Calculated properties

monoclinic C11H15FN2O5 (C2) by DFT-r2SCAN → r2SCAN band gap without spin-orbit coupling 3.41 eV
tetragonal Cu2AuPS4 (I-42m) by DFT-r2SCAN → r2SCAN band gap without spin-orbit coupling 1.07 eV
rhombohedral Na4HgAs2 (R-3m) by DFT-r2SCAN → r2SCAN band gap without spin-orbit coupling 0.98 eV
Cu2ZnF8 (P21/c) by DFT-r2SCAN → r2SCAN band gap without spin-orbit coupling 0.96 eV
orthorhombic Rb4Au2SbP (Amm2) by DFT-r2SCAN → r2SCAN band gap without spin-orbit coupling 1.29 eV
KPbPaS4 (Imma) by DFT-r2SCAN → r2SCAN band gap without spin-orbit coupling 1.77 eV
tetragonal Ba13Sn8Si6P22 (I-42m) by DFT-r2SCAN → r2SCAN band gap without spin-orbit coupling 1.10 eV
BaLa2O4 (Fd-3m) by DFT-r2SCAN → r2SCAN band gap without spin-orbit coupling 3.95 eV
CsLuP2Se7 (C2) by DFT-r2SCAN → r2SCAN band gap without spin-orbit coupling 1.63 eV
triclinic C18H18AuN6NaO2S6 (P-1) by DFT-r2SCAN → r2SCAN band gap without spin-orbit coupling 1.55 eV
orthorhombic K3La(BO3)2 (Pnnm) by DFT-r2SCAN → r2SCAN band gap without spin-orbit coupling 3.62 eV
Ac2HfN2Se2 (I4/mmm) by DFT-r2SCAN → r2SCAN band gap without spin-orbit coupling 1.49 eV
orthorhombic CsSiF5 (Imm2) by DFT-r2SCAN → r2SCAN band gap without spin-orbit coupling 7.55 eV
triclinic C8H7N3O4 (P-1) by DFT-r2SCAN → r2SCAN band gap without spin-orbit coupling 2.19 eV
tetragonal Cs3Ag2Br2Cl3 (I4/mmm) by DFT-r2SCAN → r2SCAN band gap without spin-orbit coupling 2.45 eV
orthorhombic Cs2CeS3 (Cmcm) by DFT-r2SCAN → r2SCAN band gap without spin-orbit coupling 1.39 eV
orthorhombic Cs2Ni3Te4 (Fmmm) by DFT-r2SCAN → r2SCAN band gap without spin-orbit coupling 0.56 eV
ScPaTe4 (C2/m) by DFT-r2SCAN → r2SCAN band gap without spin-orbit coupling 0.80 eV
monoclinic K2ThS3 (C2/m) by DFT-r2SCAN → r2SCAN band gap without spin-orbit coupling 3.41 eV
orthorhombic BiSF (Pnma) by DFT-r2SCAN → r2SCAN band gap without spin-orbit coupling 2.26 eV
rhombohedral TaNS (R-3m) by DFT-r2SCAN → r2SCAN band gap without spin-orbit coupling 1.05 eV
rhombohedral BiAlO3 (R-3) by DFT-r2SCAN → r2SCAN band gap without spin-orbit coupling 3.42 eV
tetragonal Cs5AgO2Se (P4/mmm) by DFT-r2SCAN → r2SCAN band gap without spin-orbit coupling 1.56 eV
Ac2Hg3O6 (C2/m) by DFT-r2SCAN → r2SCAN band gap without spin-orbit coupling 2.69 eV
tetragonal La2Ni2O5 (P4_2/m) by DFT-r2SCAN → r2SCAN band gap without spin-orbit coupling 1.00 eV
monoclinic Cs2MoO2S2 (C2/c) by DFT-r2SCAN → r2SCAN band gap without spin-orbit coupling 2.46 eV
orthorhombic rubidium magnesium phosphate (RbMgPO4) (Pna2_1) by DFT-r2SCAN → r2SCAN band gap without spin-orbit coupling 5.22 eV
rhombohedral MgIn2SnBr6 (R3) by DFT-r2SCAN → r2SCAN band gap without spin-orbit coupling 3.01 eV
orthorhombic YCuZrS4 (Imma) by DFT-r2SCAN → r2SCAN band gap without spin-orbit coupling 0.14 eV
trigonal HgPdCl6 (P-31c) by DFT-r2SCAN → r2SCAN band gap without spin-orbit coupling 1.35 eV
TlUSbO6 (Imma) by DFT-r2SCAN → r2SCAN band gap without spin-orbit coupling 2.01 eV
trigonal CsLiCeBr6 (P-31c) by DFT-r2SCAN → r2SCAN band gap without spin-orbit coupling 1.50 eV